{"formula": "atomic Mo adsorbed on Si-terminated hexagonal MoSi2(10-11)", "xc": "rev-vdW-DF2", "shortest Mo-Mo bond length at the adsorbate/surface interface [Å]": 2.38, "closest Mo(ads)–Si(surf) contact [Å]": 2.50}
{"formula": "layered hexagonal (held flat) Al0.75Sc0.25N with P on 8.33% of the anion sites", "case": "fully relaxed Al36Sc12P4N44 supercell, one special quasi-random structure", "xc": "r2SCAN+rVV10", "effective coordination of P atoms": 4.7, "average bond distance of P to its bonded neighbors [Å]": 2.335}
{"formula": "gas-phase dissociative electron attachment e⁻ + PH(OMe) → PH + OCH3⁻", "xc": "ωB97M-V//ωB97X-D3(BJ)", "remark": "not checked against measurements", "thermochemical threshold E_th(0 K) [eV]": 1.91}
{"formula": "the gas-phase reaction CoCp(CO) + SiH3NHSiH3 → CoH(N(SiH3)2)Cp(CO)", "case": "second reactant: a molecular model of an imide bridge; surface modeled: silicon nitride", "xc": "transition-state theory with Eckart tunneling on PW6B95-D3(BJ)//ωB97X-D3(BJ)", "remark": "not checked against measurements; needs a change of spin, so may be far slower", "log10 of the high-pressure-limit rate constant (cm³ molecule⁻¹ s⁻¹) for the singlet pathway at 100 °C": -28.9, "log10 of the high-pressure-limit rate constant (cm³ molecule⁻¹ s⁻¹) for the singlet pathway at 200 °C": -26.3, "log10 of the high-pressure-limit rate constant (cm³ molecule⁻¹ s⁻¹) for the singlet pathway at 300 °C": -24.6, "log10 of the high-pressure-limit rate constant (cm³ molecule⁻¹ s⁻¹) for the singlet pathway at 400 °C": -23.4}
{"formula": "bare Ru(0001)", "case": "reaction C4H7O2* → C4H7O* + O* at a full inhibitor layer of butanoic acid (bound by nPrCOOH → C4H7O2* + ½ H2; 6.3 per nm²), 1.57 nm² cell", "xc": "RPBE//r2SCAN+rVV10", "remark": "r2SCAN+rVV10 missed its lab check on layers' densities and losses", "activation energy barrier [eV]": 1.13}
{"formula": "aqueous oxidation of the Si-Si bond of Si(OSiH3)(SiH3)2-SiH3 (a cluster model of silicon under its native oxide) by H2O2", "case": "stepwise oxidation mechanism, 3 additional explicit waters, etchant concentration 1 mol/L", "xc": "ωB97M-V/C-PCM//B3LYP-D4", "remark": "this method missed its lab check", "free energy of the pre-reaction complex with respect to the isolated reactants at 25 °C [kJ mol⁻¹]": 38.1, "Gibbs energy of the addition intermediate at 25 °C measured from the isolated reactants [kJ mol⁻¹]": 94.7, "G_rel of TS2 (Si–O formation + Si–Si scission + O–O scission + H transfer, 25 °C, zero at isolated reactants) [kJ mol⁻¹]": 120.8, "relative free energy of the product complex (PC) at 25 °C, with the sum of the isolated reactants set to zero [kJ mol⁻¹]": -486.5}
{"formula": "CCHCH2CHCCHCH2CO* on Ir(111)", "xc": "optB88-vdW//rev-vdW-DF2", "remark": "the same calculation in rev-vdW-DF2 missed its lab check", "reaction energy to form it from the gases CH4, H2O and H2 [eV]": 6.84}
{"formula": "In-Ga-Zn oxide (amorphous, 4:1:1 metal atomic ratio)", "case": "O atom (neighbours Ga at 1.80 Å (which has 4 O), Zn at 1.97 Å (4 O), In at 2.13 Å (6 O)), no defects, quench #1, broadening = 1 eV, energy calibrated to expt. ZnO peak", "xc": "r2SCAN with half a core hole", "remark": "such values missed their lab check; a learned potential made the glass", "E_onset (O K-edge, σ = 0.25 Mb) [eV]": 532.33, "spectral centroid E_c of the oxygen K-edge absorption in the range 528 to 548 eV [eV]": 538.62, "X-ray absorption peak energy E_p (O K edge, 1st of 2 peaks) [eV]": 536.3, "O K-edge absorption peak energy (2nd of 2 peaks) [eV]": 538.5}